- trigonal Cs3Pu2Br9 (space group P-3m1): r²SCAN+rVV10 cell volume per atom 38 Å³/atom
- CaCu4Sb2 (space group R-3m): r²SCAN cell volume per atom 18 Å³/atom
- K2FePu3O12 (space group C2/m): r²SCAN cell volume per atom 17 Å³/atom
- KAgPuCl5 (space group C2/c): r²SCAN+U cell volume per atom 32 Å³/atom
- BaAu3In2 (space group Cmcm): r²SCAN cell volume per atom 25 Å³/atom
- hexagonal Ti2SbN (space group P6_3/mmc): r²SCAN cell volume per atom 14 Å³/atom
- orthorhombic Y3AuTe2 (space group Fddd): r²SCAN+rVV10 cell volume per atom 28 Å³/atom
- orthorhombic LaCuAuGa2 (space group Imm2): r²SCAN cell volume per atom 20 Å³/atom
- tetragonal WFe2Pt (space group P4/mmm): r²SCAN cell volume per atom 13 Å³/atom
- ZnScF5 (space group C2/c): r²SCAN cell volume per atom 13 Å³/atom
- Na3In3CrBr8 (space group C2/m): r²SCAN+U+rVV10 cell volume per atom 31 Å³/atom
- V2PdC (space group P63/mmc): r²SCAN cell volume per atom 12 Å³/atom
- tetragonal Ca2Rh5GeSi2 (space group P4/mbm): r²SCAN cell volume per atom 16 Å³/atom
- trigonal Cs2TmLuS4 (space group P-3m1): r²SCAN+rVV10 cell volume per atom 27 Å³/atom
- CrSnS3 (space group P21/m): r²SCAN+rVV10 cell volume per atom 20 Å³/atom
- rhombohedral ScMoC2 (space group R-3m): r²SCAN cell volume per atom 11 Å³/atom
- trigonal Cm2GeBr2 (space group P-3m1): r²SCAN+rVV10 cell volume per atom 30 Å³/atom
- orthorhombic Sc3TiN4 (space group Cmmm): r²SCAN cell volume per atom 11 Å³/atom
- tetragonal La2Pd4AuSn3 (space group P-4m2): r²SCAN cell volume per atom 22 Å³/atom
- monoclinic Rb3Tb2YO6 (space group C2/m): r²SCAN cell volume per atom 17 Å³/atom
- tetragonal ScPtIn5 (space group P4/mmm): r²SCAN cell volume per atom 22 Å³/atom
- Ba2Zn5Sn3 (space group Ibam): r²SCAN cell volume per atom 25 Å³/atom
- triclinic C10H14CuN2O6Se (space group P-1): r²SCAN+rVV10 cell volume per atom 9 Å³/atom
- triclinic C22H20CuN4O6 (space group P-1): r²SCAN+rVV10 cell volume per atom 9 Å³/atom